Computed values

[r2SCAN] GdPd in Cmcm: K_0 = 85 GPa
[r²SCAN+rVV10] K2HgSnPo4 in I-42m: K_0 = 20 GPa